Ba<sub>2</sub>CaS<sub>2</sub>Se<sub>2</sub>Sr [P2/m]
functional: r2SCAN-L
remark: doubtful: it includes the strain energy of another functional's geometry
enthalpy of mixing ΔH<sub>mix</sub> from the P2/m end members Ba<sub>2</sub>SrCaSe<sub>4</sub> and Ba<sub>2</sub>SrCaS<sub>4</sub>: 8.478 meV per atom